DFT results

Calculations on the pre-reactive complex for the protonolysis reaction TaBr₅ + PH₃ → Ta(PH₂)Br₄ + HBr in the gas phase (total electron spin 0) with ωB97M-V//ωB97X-D3(BJ) (remark: not checked against measurements) yield an enthalpy at 298 K relative to the separated reactants of -65.8 kJ/mol.
With r2SCAN+rVV10, we obtain for the etch step Br2(g) → Br (on 1 Ge) + Br (on 1 O) (Br2 breaking its Br-Br bond) on clean rutile GeO₂(110) surface (lateral cell size: 1.07 nm²) (remark: may be too low, as electrons may enter the slab's coarsely sampled conduction band; sensitive to the slab's thickness) a change in the cell's outward dipole (at the transition state, from the surface before the step) of 0.12 e Å.
Calculations on a shorted capacitor of wurtzite AlN (0001) between Pd(001) electrodes (8 cation planes thick, fcc Pd strained to fit the film, abrupt single-domain model) with TASK on r2SCAN+rVV10 geometries (remark: the same calculation in r2SCAN+rVV10 missed its lab check; includes any change in the interface's bonding) yield a change in the electron barrier on polarization switching (pointing away from the electrode minus toward it) of 0.53 eV.
With RPBE//rev-vdW-DF2, we obtain for the reaction Al(C2H5)3* → Al(C2H5)2* + C2H5* on Al-terminated γ-TiAl(110) precovered with 8.8 Cl per nm² (1.37 nm² cell) (remark: the surface itself rearranges; counts from the reactant's rearranged layer; the top may be too high, as its layer is in a higher form than the reactant's; the search may have missed a lower arrangement of the layer; may include a further rebuilding of the surface; the layer is metastable; any barrier to entering the layer is left out) an energy of the transition state relative to the gas-phase reactant of 1.01 eV.